First-principles data

CsGdZnTe3 in Cmcm, at 300 K by r2SCAN+rVV10 -> upper cut-off frequency enclosing 50% of the integrated spectral thermal conductivity κ(ω) 33 cm-1, upper cut-off frequency enclosing 90% of the integrated spectral thermal conductivity κ(ω) 83 cm-1
RbMgBO3 in P2_13 by DFT (r2SCAN) -> largest linear electro-optic coefficient 0.17 pm/V, max. electro-optic FOM (n³r) 0.68 pm/V, maximum electro-optic figure of merit n³r/ε (ε along the field) 0.12 pm/V, index of refraction 1.571
MgZn2S3 in Imm2 by DFT (r2SCAN) -> ε(0) 7.8
MgMoTeO6 in P21212 by r2SCAN+rVV10 and r2SCAN -> effective e33 along the optimum direction 0.05 C m⁻², longitudinal piezoelectric d constant maximised over direction 0.7 pC/N, maximum piezoelectric strain constant in shear 4.0 pC/N, magnitude of dh 0.0 pC/N, largest longitudinal piezoelectric voltage constant 5.5 mV m/N, maximum thickness-mode electromechanical coupling coefficient k_t² 0.0 %